Relaxed structures from a DFT study of Cl substituting for Cu at the coincidence interface of Al-terminated θ-CuAl2(001) with Ta-terminated WC-type TaN(0001)

They can include metastable forms and reference structures, such as a clean host or a free molecule. Learned potentials proposed many of the starting structures, and made any amorphous part.

A periodic cell (Al62ClCu30N45Ta60), relaxed in r2SCAN with the first 48 atoms held:
198
Lattice="6.0007 6.0007 0 -12.0015 6.0007 0 -0.9272 -0.064 23.9931" pbc="T T T"
Cu -1.676 2.666 0.045
Cu 0.016 4.354 0.049
Al -8.408 5.082 0.227
Al -3.831 6.52 0.214
Al -1 6.489 0.239
Al 1.745 6.916 0.224
Al -7.107 9.763 0.186
Al -3.812 3.678 0.258
Al -6.543 7.135 0.324
Al -4.467 9.224 0.326
Al 0.644 2.031 0.43
Al 2.367 4.183 0.426
Al 4.484 6.301 0.42
Al -0.233 8.9 1.346
N -9.531 5.256 20.32
N -7.523 7.259 20.347
N -5.535 9.249 20.348
N -1.137 2.862 20.418
N -3.934 3.651 20.368
N -6.737 4.447 20.389
N 0.883 4.844 20.41
N -1.928 5.659 20.368
N -12.331 6.046 20.366
N -4.745 6.469 20.356
N 2.879 6.842 20.411
N 0.071 7.654 20.395
N -10.321 8.055 20.365
N -2.721 8.462 20.39
N -8.333 10.058 20.376
Ta -4.314 2.047 21.843
Ta -5.137 4.861 21.806
Ta -7.973 5.676 21.791
Ta -0.339 6.023 21.839
Ta -10.721 6.429 21.774
Ta -3.154 6.846 21.805
Ta -8.712 8.436 21.81
Ta -3.969 9.682 21.793
Ta -6.727 10.421 21.815
Ta -1.525 1.22 21.89
Ta 0.488 3.234 21.888
Ta -2.366 4.076 21.852
Ta 2.478 5.23 21.939
Ta -5.948 7.657 21.87
Ta -1.124 8.832 21.93
Cu -6.841 4.748 23.86
Cu -3.059 8.53 23.858
Cu -11.805 5.641 23.961
Cu -9.945 7.494 23.956
Cu -8.248 8.456 1.934
Cu -5.812 10.906 1.915
Cu -2.879 2.021 1.959
Cu 0.588 5.547 1.983
Cu -5.366 5.346 2.055
Cu -2.626 8.053 2.069
Al -1.394 4.025 2.415
Al -9.706 6.343 2.526
Al -0.611 1.206 2.951
Al 1.44 3.247 2.961
Al -7.749 4.416 3.21
Al -4.553 9.2 3.232
Al -4.614 3.239 3.337
Al -3.293 6.005 3.323
Al -6.488 7.273 3.255
Al -7.724 10.363 3.273
Al 2.444 6.176 3.375
Al -0.559 7.304 3.409
Cu -5.552 11.255 4.236
Cu -2.598 2.271 4.33
Cu 0.328 5.203 4.346
Cu -8.601 8.143 4.255
Cu -5.591 5.272 4.415
Cu -2.589 8.257 4.454
Al -0.501 3.103 5.172
Al -10.601 7.205 5.342
Al 4.396 6.257 5.433
Al -6.602 9.203 5.391
Al -6.602 3.27 5.549
Al 2.399 4.217 5.454
Al -4.612 7.34 5.524
Al -3.505 4.264 5.551
Al -7.677 6.138 5.608
Al 1.258 7.296 5.559
Al -3.611 10.271 5.637
Al -1.718 6.23 5.73
Cu -2.728 2.141 6.726
Cu -8.715 8.226 6.675
Cu -5.699 11.352 6.664
Cu -5.446 5.312 6.78
Cu 0.348 5.314 6.771
Cu -2.565 8.353 6.938
Cu -5.136 8.986 7.348
Al -5.013 2.957 7.779
Cl -0.142 3.135 7.761
Al -9.579 6.173 7.879
Al -7.407 4.334 8.014
Al -7.347 9.829 7.991
Al -6.722 7.101 8.086
Al -2.868 4.66 8.174
Al 1.979 3.862 8.259
Al 4.535 6.468 8.279
Al -1.113 6.858 8.351
Al 1.648 6.429 8.477
Al -3.989 7.146 8.469
Cu -2.918 2.332 9.049
Cu -3.507 9.707 8.99
Cu -5.505 11.087 9.013
Cu -5.267 5.067 9.139
Cu -8.683 8.117 9.136
Al -3.931 3.674 10.839
Al -6.882 4.409 10.829
Al 0.912 4.877 10.813
Al -9.574 5.366 10.821
Al -1.89 5.673 10.824
Al 0.071 7.606 10.801
Al -5.461 9.306 10.82
Al -8.284 10.03 10.798
Al -0.369 0.137 10.944
Al 1.635 2.076 10.85
Al -1.252 2.843 10.878
Al -4.726 6.533 10.942
Al 2.892 6.828 10.911
Al -7.422 7.186 10.883
Al -2.683 8.373 10.865
Ta -4.321 2.045 13.12
Ta 0.481 3.246 13.118
Ta -2.32 4.061 13.137
Ta -5.12 4.845 13.143
Ta 2.486 5.23 13.113
Ta -7.918 5.648 13.107
Ta -0.307 6.041 13.134
Ta -10.714 6.446 13.137
Ta -3.102 6.84 13.137
Ta -5.912 7.659 13.123
Ta -8.717 8.45 13.142
Ta -1.105 8.842 13.121
Ta -3.903 9.647 13.145
Ta -6.711 10.444 13.134
Ta -1.52 1.247 13.169
N -1.129 2.862 14.603
N -3.928 3.655 14.597
N -6.727 4.453 14.591
N 0.881 4.849 14.594
N -9.523 5.258 14.592
N -1.915 5.659 14.604
N -12.327 6.054 14.605
N -4.726 6.459 14.596
N 2.868 6.851 14.602
N -7.523 7.257 14.588
N 0.075 7.651 14.598
N -10.333 8.066 14.596
N -2.717 8.453 14.595
N -5.523 9.262 14.595
N -8.327 10.056 14.597
Ta -1.526 1.252 16.047
Ta -4.323 2.049 16.038
Ta 0.476 3.253 16.04
Ta -2.323 4.051 16.041
Ta -5.121 4.85 16.032
Ta 2.476 5.251 16.041
Ta -7.921 5.652 16.024
Ta -0.319 6.051 16.041
Ta -10.725 6.454 16.03
Ta -3.119 6.851 16.036
Ta -5.921 7.652 16.028
Ta -8.724 8.453 16.03
Ta -1.119 8.849 16.036
Ta -3.92 9.651 16.026
Ta -6.724 10.453 16.033
N -1.128 2.854 17.5
N -3.927 3.651 17.491
N -6.726 4.45 17.483
N 0.874 4.853 17.5
N -9.527 5.254 17.47
N -1.924 5.654 17.492
N -12.334 6.057 17.484
N -4.727 6.455 17.481
N 2.872 6.853 17.501
N -7.526 7.255 17.474
N 0.075 7.653 17.495
N -10.331 8.06 17.482
N -2.721 8.454 17.485
N -5.528 9.254 17.476
N -8.332 10.058 17.486
Ta -2.325 4.05 18.947
Ta -5.127 4.849 18.933
Ta -7.924 5.649 18.918
Ta -10.729 6.454 18.917
Ta -3.123 6.852 18.933
Ta -5.926 7.652 18.926
Ta -8.727 8.454 18.927
Ta -3.923 9.65 18.919
Ta -6.728 10.452 18.929
Ta -1.527 1.252 18.96
Ta -4.326 2.047 18.951
Ta 0.473 3.252 18.958
Ta 2.474 5.251 18.961
Ta -0.322 6.051 18.95
Ta -1.124 8.85 18.955

A periodic cell (Al62ClCu30N45Ta60), relaxed in r2SCAN with the first 48 atoms held:
198
Lattice="6.0007 6.0007 0 -12.0015 6.0007 0 -0.9272 -0.064 23.9931" pbc="T T T"
Cu -1.676 2.666 0.045
Cu 0.016 4.354 0.049
Al -8.408 5.082 0.227
Al -3.831 6.52 0.214
Al -1 6.489 0.239
Al 1.745 6.916 0.224
Al -7.107 9.763 0.186
Al -3.812 3.678 0.258
Al -6.543 7.135 0.324
Al -4.467 9.224 0.326
Al 0.644 2.031 0.43
Al 2.367 4.183 0.426
Al 4.484 6.301 0.42
Al -0.233 8.9 1.346
N -9.531 5.256 20.32
N -7.523 7.259 20.347
N -5.535 9.249 20.348
N -1.137 2.862 20.418
N -3.934 3.651 20.368
N -6.737 4.447 20.389
N 0.883 4.844 20.41
N -1.928 5.659 20.368
N -12.331 6.046 20.366
N -4.745 6.469 20.356
N 2.879 6.842 20.411
N 0.071 7.654 20.395
N -10.321 8.055 20.365
N -2.721 8.462 20.39
N -8.333 10.058 20.376
Ta -4.314 2.047 21.843
Ta -5.137 4.861 21.806
Ta -7.973 5.676 21.791
Ta -0.339 6.023 21.839
Ta -10.721 6.429 21.774
Ta -3.154 6.846 21.805
Ta -8.712 8.436 21.81
Ta -3.969 9.682 21.793
Ta -6.727 10.421 21.815
Ta -1.525 1.22 21.89
Ta 0.488 3.234 21.888
Ta -2.366 4.076 21.852
Ta 2.478 5.23 21.939
Ta -5.948 7.657 21.87
Ta -1.124 8.832 21.93
Cu -6.841 4.748 23.86
Cu -3.059 8.53 23.858
Cu -11.805 5.641 23.961
Cu -9.945 7.494 23.956
Cu -8.241 8.477 1.935
Cu -5.796 10.916 1.912
Cu -2.858 2.05 1.953
Cu -5.329 5.37 2.049
Cu 0.613 5.557 1.985
Cu -2.599 8.079 2.086
Al -1.35 4.044 2.425
Al -9.681 6.374 2.498
Al -0.557 1.253 2.969
Al 1.458 3.275 3.041
Al -7.703 4.449 3.22
Al -6.44 7.319 3.247
Al -4.514 9.24 3.231
Al -4.573 3.279 3.326
Al 4.292 4.413 3.251
Al -3.248 6.044 3.341
Al 2.483 6.225 3.369
Al -0.513 7.336 3.428
Cu -5.521 11.309 4.225
Cu -2.463 2.363 4.294
Cu -8.547 8.204 4.251
Cu -5.552 5.319 4.42
Cu 0.398 5.266 4.356
Cu -2.542 8.301 4.473
Al -10.499 7.221 5.302
Al -0.356 3.201 5.398
Al -6.574 9.304 5.376
Al -3.457 4.358 5.498
Al 4.435 6.312 5.476
Al -4.629 7.408 5.535
Al 1.453 7.453 5.536
Al -6.52 3.291 5.578
Al 2.46 4.3 5.581
Al -7.613 6.14 5.599
Al -3.595 10.319 5.618
Al -1.649 6.3 5.761
Cu -8.55 8.223 6.644
Cu -2.39 2.472 6.693
Cu 0.493 5.515 6.719
Cu -5.603 11.392 6.657
Cu -5.381 5.31 6.806
Cu -2.636 8.409 6.906
Cu -5.309 9.013 7.408
Al 1.255 2.617 7.687
Al 2.645 6.328 7.75
Al -4.998 2.73 7.923
Al -9.476 6.105 7.915
Al -7.657 10.226 7.9
Al -7.352 4.293 8.013
Al -2.904 4.665 8.122
Al -6.774 7.081 8.151
Al -0.757 1.032 8.267
Al -4.086 7.146 8.433
Al -1.252 7.068 8.419
Cl 0.335 4.528 8.802
Cu -3.5 9.659 8.942
Cu -2.764 2.332 9.001
Cu -5.539 10.967 8.999
Cu -8.727 8.264 9.077
Cu -5.251 4.999 9.15
Al 1.615 2.016 10.832
Al -3.891 3.608 10.803
Al -6.886 4.418 10.836
Al -9.601 5.28 10.836
Al -1.967 5.714 10.846
Al 2.834 6.835 10.847
Al 0.003 7.653 10.84
Al -5.48 9.235 10.806
Al -8.331 10.008 10.801
Al -0.372 0.07 10.935
Al -1.202 2.745 10.866
Al -4.762 6.513 10.934
Al -7.511 7.193 10.861
Al -2.726 8.384 10.886
Al 0.849 4.866 10.99
Ta -4.338 2.035 13.118
Ta 0.468 3.221 13.114
Ta -2.324 4.041 13.119
Ta -5.128 4.832 13.135
Ta 2.477 5.225 13.128
Ta -7.929 5.637 13.107
Ta -0.334 6.038 13.143
Ta -10.727 6.428 13.13
Ta -3.124 6.829 13.143
Ta -5.935 7.643 13.118
Ta -1.125 8.833 13.128
Ta -3.923 9.632 13.149
Ta -6.729 10.423 13.128
Ta -1.541 1.222 13.153
Ta -8.731 8.435 13.151
N -1.139 2.844 14.597
N -3.934 3.644 14.589
N -6.737 4.446 14.59
N 0.868 4.839 14.592
N -9.535 5.248 14.592
N -1.931 5.647 14.604
N -12.337 6.039 14.598
N -4.74 6.446 14.595
N 2.854 6.842 14.602
N -7.536 7.245 14.59
N 0.062 7.643 14.601
N -10.346 8.051 14.595
N -2.731 8.445 14.601
N -5.538 9.249 14.595
N -8.344 10.049 14.599
Ta -1.535 1.243 16.043
Ta -4.332 2.042 16.038
Ta 0.465 3.243 16.039
Ta -2.331 4.041 16.036
Ta -5.13 4.841 16.03
Ta 2.466 5.243 16.044
Ta -7.931 5.643 16.024
Ta -0.33 6.042 16.044
Ta -10.735 6.445 16.029
Ta -3.129 6.843 16.037
Ta -5.931 7.643 16.028
Ta -8.734 8.444 16.031
Ta -1.128 8.842 16.038
Ta -3.93 9.643 16.028
Ta -6.734 10.445 16.032
N -1.135 2.848 17.498
N -3.933 3.645 17.489
N -6.732 4.444 17.483
N 0.867 4.847 17.5
N -9.533 5.248 17.47
N -1.931 5.647 17.491
N -12.34 6.051 17.483
N -4.734 6.449 17.481
N 2.866 6.848 17.501
N -7.533 7.249 17.474
N 0.068 7.648 17.496
N -10.338 8.054 17.482
N -2.728 8.448 17.486
N -5.535 9.249 17.476
N -8.338 10.053 17.486
Ta -2.329 4.047 18.945
Ta -5.13 4.846 18.932
Ta -7.927 5.646 18.917
Ta -10.732 6.451 18.916
Ta -3.127 6.849 18.933
Ta -5.929 7.649 18.926
Ta -8.73 8.45 18.927
Ta -3.926 9.647 18.919
Ta -6.732 10.449 18.929
Ta -1.531 1.249 18.959
Ta -4.33 2.044 18.95
Ta 0.469 3.248 18.958
Ta 2.471 5.248 18.962
Ta -0.326 6.048 18.951
Ta -1.127 8.847 18.955

A slab (Al62ClCu30N45Ta60), relaxed in r2SCAN with the first 48 atoms held:
198
Lattice="6.0007 6.0007 0 -12.0015 6.0007 0 0 0 35.52" pbc="T T F"
N 1.68 2.054 13.746
N -9.531 5.256 13.701
N -1.928 5.659 13.749
N 5.671 6.046 13.747
N -4.745 6.469 13.737
N -7.523 7.259 13.728
N -5.535 9.249 13.729
N -1.137 2.862 13.8
N -3.934 3.651 13.75
N 3.668 4.057 13.757
N -6.737 4.447 13.77
N 0.883 4.844 13.791
N 2.879 6.842 13.792
N 0.071 7.654 13.776
N -2.721 8.462 13.771
Ta -2.366 4.076 15.233
Ta -5.137 4.861 15.187
Ta -7.973 5.676 15.172
Ta -0.339 6.023 15.22
Ta -10.721 6.429 15.155
Ta -3.154 6.846 15.186
Ta 1.687 8.048 15.224
Ta -8.712 8.436 15.191
Ta -3.969 9.682 15.174
Ta -6.727 10.421 15.196
Ta -1.525 1.22 15.271
Ta 0.488 3.234 15.269
Ta 2.478 5.23 15.32
Ta -5.948 7.657 15.251
Ta -1.124 8.832 15.311
Cu -6.841 4.748 17.242
Cu -3.059 8.53 17.239
Cu -9.945 7.494 17.337
Cu -5.804 11.642 17.342
Cu -2.603 2.602 17.419
Cu -0.912 4.29 17.423
Al -4.739 3.614 17.632
Al -9.335 5.018 17.601
Al -1.927 6.425 17.613
Al -4.758 6.456 17.589
Al 0.818 6.852 17.598
Al -8.035 9.699 17.561
Al -7.471 7.071 17.698
Al -5.394 9.16 17.7
Al -0.283 1.967 17.804
Al 1.44 4.119 17.8
Al 3.557 6.237 17.795
Al -1.16 8.836 18.72
Ta -1.534 1.257 6.514
Ta 0.467 3.257 6.513
Ta -2.331 4.054 6.514
Ta -5.13 4.853 6.507
Ta 2.467 5.257 6.514
Ta -7.932 5.655 6.5
Ta -0.331 6.055 6.515
Ta -10.735 6.457 6.503
Ta -3.13 6.854 6.507
Ta -5.932 7.655 6.5
Ta 1.669 8.055 6.515
Ta -8.734 8.458 6.504
Ta -1.129 8.854 6.508
Ta -3.931 9.655 6.5
Ta -6.734 10.458 6.504
N 1.665 2.059 7.98
N -1.133 2.856 7.99
N -3.932 3.654 7.987
N 3.665 4.059 7.981
N -6.732 4.454 7.979
N 0.868 4.856 7.99
N -9.534 5.257 7.973
N -1.931 5.655 7.987
N 5.665 6.059 7.98
N -4.732 6.455 7.978
N 2.868 6.856 7.99
N -7.534 7.257 7.973
N 0.069 7.655 7.988
N -2.731 8.455 7.979
N -5.534 9.258 7.973
Ta -1.528 1.251 9.416
Ta 0.472 3.252 9.416
Ta -2.326 4.049 9.415
Ta -5.126 4.849 9.405
Ta 2.473 5.251 9.417
Ta -7.927 5.65 9.396
Ta -0.326 6.05 9.416
Ta -10.729 6.452 9.399
Ta -3.126 6.85 9.405
Ta -5.927 7.65 9.397
Ta 1.674 8.05 9.416
Ta -8.729 8.452 9.401
Ta -1.125 8.849 9.409
Ta -3.927 9.65 9.396
Ta -6.729 10.452 9.401
N -9.531 5.253 10.846
N 1.668 2.058 10.859
N -1.13 2.853 10.879
N -3.93 3.651 10.87
N 3.667 4.057 10.863
N -6.73 4.449 10.861
N 0.871 4.853 10.88
N -1.928 5.653 10.87
N 5.666 6.056 10.86
N -4.731 6.454 10.858
N 2.87 6.853 10.881
N -7.53 7.255 10.851
N 0.07 7.653 10.875
N -2.726 8.453 10.861
N -5.532 9.254 10.851
Ta -1.528 1.252 12.338
Ta 0.471 3.251 12.337
Ta -2.327 4.05 12.325
Ta -5.129 4.849 12.311
Ta 2.473 5.251 12.34
Ta -7.926 5.649 12.295
Ta -0.324 6.051 12.329
Ta -10.73 6.454 12.293
Ta -3.126 6.852 12.31
Ta -5.928 7.652 12.303
Ta 1.673 8.048 12.33
Ta -8.728 8.453 12.305
Ta -1.126 8.85 12.333
Ta -3.925 9.65 12.295
Ta -6.73 10.452 12.306
Cu -9.144 8.401 19.305
Cu -6.725 10.842 19.299
Cu -3.764 1.97 19.353
Cu -6.275 5.259 19.435
Cu -0.335 5.439 19.392
Cu -3.541 7.994 19.461
Al -2.287 3.948 19.89
Al -10.633 6.312 19.851
Al -1.494 1.154 20.383
Al 0.53 3.193 20.405
Al -8.677 4.341 20.609
Al -7.38 7.203 20.634
Al -5.451 9.149 20.625
Al -5.499 3.132 20.723
Al 3.391 4.3 20.677
Al -4.22 5.946 20.702
Al 1.554 6.116 20.731
Al -1.471 7.186 20.776
Cu -9.521 8.078 21.603
Cu -6.41 11.233 21.62
Cu -3.43 2.196 21.737
Cu -6.466 5.188 21.798
Cu -0.514 5.15 21.819
Cu -3.498 8.146 21.874
Al 0.417 1.288 22.754
Al -1.444 9.124 22.849
Al -7.433 9.163 22.794
Al -4.385 4.215 22.899
Al 1.554 4.182 22.926
Al -8.534 6.095 22.93
Al 3.495 6.162 22.924
Al -1.474 3.179 23.007
Al -5.553 7.24 22.993
Al 0.5 7.178 22.977
Al -4.489 10.155 23.034
Al -2.523 6.118 23.101
Cu -9.461 8.157 23.997
Cu -6.48 11.247 24.049
Cu -3.545 2.214 24.2
Cu -6.403 5.153 24.208
Cu -0.432 5.209 24.338
Cu -3.544 8.095 24.403
Cu -6.027 8.945 24.906
Al -10.476 6.249 25.073
Al -2.6 10.255 25.066
Al 3.641 4.077 25.203
Al -0.291 8.442 25.191
Al -1.43 1.144 25.288
Al 0.602 2.998 25.263
Al 1.741 6.029 25.352
Al -7.861 6.985 25.541
Cu -1.924 3.645 25.573
Al -4.332 4.265 25.572
Al -2.342 6.379 25.864
Al -5.17 6.815 25.897
Cu -6.662 4.801 26.608
Cu -5.96 11.034 26.581
Cu -3.465 2.003 26.722
Cu -4.358 9.043 26.824
Al -0.285 4.94 26.911
Al -1.992 8.8 27.342
Al -6.93 8.948 27.349
Al -9.302 5.311 27.431
Al 0.831 1.256 27.522
Al 2.147 3.741 27.45
Al 3.952 5.806 27.582
Al -1.31 2.545 27.896
Al -5.393 3.073 27.92
Al -2.959 4.544 27.966
Al 1.446 6.388 28.225
Al -6.331 6.391 28.415
Al -3.772 7.077 28.447
Al -1.134 6.733 28.743
Al -8.75 7.588 28.808
Cl -9.064 7.93 30.893

A slab (Al62ClCu30N45Ta60), relaxed in r2SCAN with the first 48 atoms held:
198
Lattice="6.0007 6.0007 0 -12.0015 6.0007 0 0 0 35.52" pbc="T T F"
N 1.68 2.054 13.746
N -9.531 5.256 13.701
N -1.928 5.659 13.749
N 5.671 6.046 13.747
N -4.745 6.469 13.737
N -7.523 7.259 13.728
N -5.535 9.249 13.729
N -1.137 2.862 13.8
N -3.934 3.651 13.75
N 3.668 4.057 13.757
N -6.737 4.447 13.77
N 0.883 4.844 13.791
N 2.879 6.842 13.792
N 0.071 7.654 13.776
N -2.721 8.462 13.771
Ta -2.366 4.076 15.233
Ta -5.137 4.861 15.187
Ta -7.973 5.676 15.172
Ta -0.339 6.023 15.22
Ta -10.721 6.429 15.155
Ta -3.154 6.846 15.186
Ta 1.687 8.048 15.224
Ta -8.712 8.436 15.191
Ta -3.969 9.682 15.174
Ta -6.727 10.421 15.196
Ta -1.525 1.22 15.271
Ta 0.488 3.234 15.269
Ta 2.478 5.23 15.32
Ta -5.948 7.657 15.251
Ta -1.124 8.832 15.311
Cu -6.841 4.748 17.242
Cu -3.059 8.53 17.239
Cu -9.945 7.494 17.337
Cu -5.804 11.642 17.342
Cu -2.603 2.602 17.419
Cu -0.912 4.29 17.423
Al -4.739 3.614 17.632
Al -9.335 5.018 17.601
Al -1.927 6.425 17.613
Al -4.758 6.456 17.589
Al 0.818 6.852 17.598
Al -8.035 9.699 17.561
Al -7.471 7.071 17.698
Al -5.394 9.16 17.7
Al -0.283 1.967 17.804
Al 1.44 4.119 17.8
Al 3.557 6.237 17.795
Al -1.16 8.836 18.72
Ta -1.534 1.257 6.513
Ta 0.467 3.257 6.513
Ta -2.331 4.054 6.514
Ta -5.13 4.853 6.507
Ta 2.467 5.257 6.514
Ta -7.932 5.655 6.5
Ta -0.331 6.055 6.515
Ta -10.735 6.457 6.503
Ta -3.13 6.854 6.507
Ta -5.932 7.655 6.5
Ta 1.669 8.055 6.515
Ta -8.734 8.458 6.504
Ta -1.129 8.854 6.508
Ta -3.931 9.655 6.5
Ta -6.734 10.458 6.504
N 1.665 2.059 7.98
N -1.133 2.856 7.989
N -3.932 3.654 7.987
N 3.665 4.059 7.981
N -6.732 4.454 7.979
N 0.868 4.856 7.99
N -9.534 5.257 7.973
N -1.931 5.655 7.987
N 5.665 6.059 7.98
N -4.732 6.455 7.978
N 2.868 6.856 7.99
N -7.534 7.257 7.973
N 0.069 7.655 7.988
N -2.731 8.455 7.979
N -5.534 9.258 7.973
Ta -1.528 1.251 9.416
Ta 0.472 3.252 9.415
Ta -2.326 4.05 9.414
Ta -5.126 4.849 9.405
Ta 2.473 5.251 9.417
Ta -7.927 5.65 9.396
Ta -0.326 6.05 9.416
Ta -10.729 6.452 9.399
Ta -3.126 6.85 9.405
Ta -5.927 7.651 9.397
Ta 1.674 8.05 9.416
Ta -8.729 8.452 9.401
Ta -1.125 8.849 9.409
Ta -3.927 9.65 9.396
Ta -6.729 10.452 9.401
N -9.531 5.253 10.846
N 1.668 2.058 10.859
N -1.13 2.853 10.879
N -3.93 3.651 10.87
N 3.667 4.057 10.863
N -6.73 4.449 10.861
N 0.871 4.853 10.88
N -1.928 5.653 10.87
N 5.666 6.056 10.86
N -4.731 6.454 10.858
N 2.871 6.853 10.88
N -7.53 7.255 10.851
N 0.07 7.653 10.875
N -2.726 8.454 10.861
N -5.531 9.254 10.851
Ta -1.529 1.252 12.337
Ta 0.471 3.251 12.336
Ta -2.327 4.05 12.325
Ta -5.129 4.849 12.311
Ta 2.473 5.251 12.34
Ta -7.926 5.649 12.295
Ta -0.324 6.051 12.329
Ta -10.73 6.453 12.293
Ta -3.126 6.852 12.31
Ta -5.928 7.652 12.303
Ta 1.673 8.048 12.329
Ta -8.728 8.453 12.305
Ta -1.126 8.85 12.333
Ta -3.925 9.65 12.295
Ta -6.73 10.452 12.306
Cu -3.775 1.959 19.345
Cu -9.167 8.393 19.332
Cu -6.739 10.837 19.296
Cu -6.303 5.275 19.438
Cu -0.31 5.443 19.383
Cu -3.54 8.018 19.456
Al -2.287 3.948 19.832
Al -10.632 6.303 19.879
Al -1.5 1.159 20.36
Al 0.532 3.173 20.42
Al -8.655 4.354 20.623
Al -5.468 9.153 20.627
Al -5.513 3.148 20.712
Al 3.397 4.275 20.701
Al -4.212 5.963 20.664
Al -7.396 7.211 20.662
Al 1.545 6.129 20.767
Al -1.457 7.209 20.777
Cu -6.416 11.241 21.605
Cu -3.438 2.222 21.713
Cu -9.509 8.076 21.679
Cu -0.527 5.133 21.775
Cu -6.463 5.199 21.806
Cu -3.492 8.185 21.842
Al 0.451 1.222 22.828
Al -4.366 4.247 22.849
Al 1.566 4.168 22.914
Al 3.47 6.159 22.856
Al -7.453 9.131 22.868
Al -1.438 3.155 22.964
Al -8.534 6.057 22.993
Al 0.439 7.197 23.038
Al -5.521 7.267 23.003
Al -1.465 9.141 22.965
Al -4.495 10.223 23.004
Al -2.537 6.146 23.059
Cu -6.551 11.25 24.026
Cu -3.532 2.254 24.117
Cu -9.505 8.062 24.126
Cu -6.311 5.139 24.177
Cu -0.47 5.195 24.271
Cu -3.53 8.264 24.297
Cu -5.907 9.077 24.907
Al 0.573 3.078 25.146
Al -1.479 1.155 25.18
Al 3.606 4.053 25.258
Al -8.315 4.277 25.28
Al -10.597 5.935 25.308
Al 1.697 6.039 25.32
Al -7.503 7.194 25.316
Al 0.118 8.797 25.417
Al -3.969 4.71 25.458
Al -1.893 6.926 25.546
Cu -1.798 3.546 25.602
Al -4.758 7.271 26.231
Cu -3.635 2.167 26.486
Cu -6.245 5.303 26.554
Cu -9.694 7.816 26.686
Cu -4.2 9.716 26.704
Al -0.407 5.059 26.962
Al -6.627 9.398 27.357
Al -0.075 1.953 27.494
Al 2.038 4.072 27.511
Al 4.036 5.869 27.492
Al -2.887 5.722 27.876
Al -7.907 4.21 28.012
Al -7.724 6.974 28.013
Al -0.962 7.637 28.038
Al -4.985 3.608 28.072
Al -10.159 5.753 28.109
Al 1.471 6.631 28.112
Al -2.214 3.226 28.199
Al -3.604 8.173 28.602
Al -5.401 6.171 28.882
Cl -11.072 5.911 30.058
